Calculated properties

Q: What does WC give for Al₄PAs₂Sb [P4̄m2] (remark: doubtful)?
A: The direction-averaged hole mass mh (harmonic mean) is 0.252 mₑ.

Q: What does rev-vdW-DF2 give for K₂TaBiO₆ [Fm3̄m] (remark: doubtful)?
A: The direction-averaged hole mass mh (harmonic mean) is 1.442 mₑ.

Q: What does DFT (PBEsol) give for Cs₂SeF₂Br₄ [I4/mmm]?
A: The direction-averaged hole mass mh (harmonic mean) is 1.356 mₑ and the max. Γ phonon freq. (computed cell) is 446.8 1/cm.

Q: What does DFT (r2SCAN) give for CdBe₂STe₂ [C222]?
A: The direction-averaged hole mass mh (harmonic mean) is 0.331 mₑ.

Q: What does LAK give for Ca₂OS [R3̄m]?
A: The direction-averaged hole mass mh (harmonic mean) is 0.676 mₑ.

Task: estimate the vdW-DF-cx result for Hg₂Mg₂STe₂Se [Amm2].
Answer: direction-averaged hole mass mh (harmonic mean) 0.196 mₑ

Task: estimate the AM05 result for ZrSn₅N₈ [R3̄m] (remark: doubtful).
Answer: direction-averaged hole mass mh (harmonic mean) 0.603 mₑ

Task: estimate the DFT (r2SCAN) result for CuGa₂PSe₂ [I4̄m2].
Answer: direction-averaged hole mass mh (harmonic mean) 0.246 mₑ